At the r²SCAN+rVV10 level, monolayer Al2SeTe2 in the α-In2Se3 structure with atomic sequence Se–Al–Te–Al–Te from bottom to top (the polar form is the one with its fourfold metal below, uniform polarization reversal at fixed lattice, at the transition state) (remark: not checked against measurements) shows a shortest Al-Se distance (Al with 6 neighbors) of 2.48 Å, a longest Al-Se distance (Al with 6 neighbors) of 2.59 Å, a shortest Al-Te distance (Al with 6 neighbors) of 2.56 Å and a longest Al-Te distance (Al with 6 neighbors) of 3.75 Å.